DFT results

An O atom (neighbours Ga at 1.81 Å (which has 4 O), Ga at 1.89 Å (4 O), In at 2.19 Å (6 O); 2.63 Å from the defect) at an O vacancy (charge +1; the missing O was bonded to 2 Ga and 1 Zn; nearest metals Ga at 1.8 Å, Ga at 1.8 Å, Zn at 2.2 Å, Ga at 3.2 Å and In at 3.4 Å) in low-density a-InGaZnO4 (ρ = 5.24 g/cm³) was studied in HSE06 on r²SCAN geometries (remark: not checked against measurements; a learned potential made the glass; this form is never the stable one in HSE06), where its oxygen-17 isotropic hyperfine coupling (HFC) equals -49.6 MHz, its smallest-magnitude principal value of the ¹⁷O hyperfine tensor equals -39.6 MHz, its ¹⁷O hyperfine coupling Ayy (intermediate-magnitude principal value) equals -39.8 MHz and its principal ¹⁷O hyperfine coupling constant of largest magnitude equals -69.4 MHz.